First-principles data

r2SCAN+rVV10 gives bismuth-site scandium in rhombohedral Bi2Te3 a Sc–Te nearest-neighbour bond length for charge 0 of 2.97 Å and a magnitude of the Sc displacement from its lattice site for defect charge 0 of 0.22 Å.
r2SCAN+rVV10 gives a shorted metal-ferroelectric-metal structure of Pca2_1 Hf0.5Zr0.5O2(001) with Mo(110) as top and bottom electrodes (8 cation planes thick, ordered alloy, bcc Mo strained to fit the film, abrupt single-domain model, polarization counted from cubic fluorite, with Hf in place of all the outermost cations at its top interface, polarized toward the top interface, planes counted from the interface that the polarization points away from) (remark: not checked against measurements) a N(EF) in cation plane 1 of 0.084 per eV per cation, a N(EF) in cation plane 2 of 0.0052 per eV per cation, a N(EF) in cation plane 3 of 0.00028 per eV per cation, a N(EF) in cation plane 4 of 2.3e-05 per eV per cation, a N(EF) in cation plane 5 of 4.4e-05 per eV per cation and a N(EF) in cation plane 6 of 0.00067 per eV per cation.
r2SCAN+rVV10 gives Ba,Ta-codoped polar orthorhombic Hf0.5Zr0.5O2 (Pca2₁) with 6.25% Ba and 12.5% Ta on the cation sites (zero stress, one Hf13Zr13Ta4Ba2O64 special quasirandom structure (SQS)) an average QTAIM atomic charge of Hf of 2.73 e.
ωB97M-V/SMD//B3LYP-D4 with no outer waters predicts that the [Hf(C10H14N2O8)(H2O)2]²⁺ complex in water (square antiprismatic, singlet, ligand bound by 2 amine N and 4 carboxyl O, protonated at carboxyl O ×2; ligand, in any protonation state: ethylenediaminetetraacetate) has a net atomic charge of hafnium from intrinsic atomic orbitals of 1.73 e, an intrinsic atomic orbital charge on the ethylenediaminetetraacetate ligand of -0.20 e, a mean IAO charge of the aqua ligands of 0.24 e and a net atomic charge of the most positive H from IAO population analysis of 0.456 e.